Computed values

Crystal	System	Functional	Minimum adsorbate–surface H–Ir distance [Å]	r_max(C–Si), adsorbate-internal bonds [Å]	Si–H bond length in the adsorbate [Å]
SiH(CH3)3/Ir(111) precovered with hfac at a density of 1.9 nm⁻²	1.61 nm² cell, hfac: hexafluoroacetylacetonate	rev-vdW-DF2	1.76	1.87	1.67